First-principles data

MoIr5 in P-62m was studied in r2SCAN, where its elastic stiffness C11 equals 641 GPa, its elastic stiffness C12 equals 223 GPa, its elastic stiffness C13 equals 219 GPa, its elastic stiffness C33 equals 700 GPa and its elastic stiffness C44 equals 133 GPa.
Within r2SCAN, Zr2IrSi in P21/m is found to have a V/N of 19 Å³ per atom.
Na2ScNpTe4 in P2/m was studied in r²SCAN+rVV10 shifted to the HSE06 gap, where its refractive index approximately perpendicular to (001) at a wavelength of 589 nm equals 2.81, its refractive index along the b axis at 589 nm equals 3.62 and its index of refraction at 589 nm along a principal axis tilted 4° from a equals 3.73.
C10H8O6Zn in C2/c was studied in r²SCAN+rVV10, where its elastic stiffness C46 equals -3.3 GPa.
Y6InAs2Se3 in C2/m was studied in r²SCAN+rVV10, where its computed energy band gap equals 0.0 eV.
Within r²SCAN+U, Tl2Mn3F8 in C2/m is found to have an electron effective mass at 6° from the normal to the bc plane of 0.42 m_e, an effective electron mass at 6° to the c direction of 0.72 m_e and a b-axis electron effective mass of 1.5 m_e.
CaCu2ZnGa in Imm2 was studied in r2SCAN, where its real relative permittivity (n² − k²) at 633 nm equals -16 and its imaginary part of the dielectric function at 633 nm equals 15.
ScZr in Pnma was studied in r2SCAN, where its average Bader charge of Sc equals 1.09 e and its average Bader charge of Zr equals -1.09 e.
Within HSE06, BaPb2SnBr8 in P2/m is found to have a computed energy band gap of 2.9 eV.
Within r2SCAN, Ba6Pt3Bi in P21/m is found to have a plasma energy ħω_p of 1.40 eV, a r.m.s. Fermi speed of 2.47 ×10⁵ m/s, a product of electrical resistivity ρ and carrier mean free path λ of 66.1 ×10⁻¹⁶ Ω m², a smallest intraband plasma frequency of 1.14 eV, an ωp,max of 1.70 eV and a resistivity–mean free path product along the best axis of 45.8 ×10⁻¹⁶ Ω m².
Within r²SCAN+rVV10, C6H9KO8 in P21 is found to have a bulk modulus B of 32 GPa.
MnPaSe3 in Cmcm was studied in r2SCAN, where its V/N equals 23 Å³ per atom.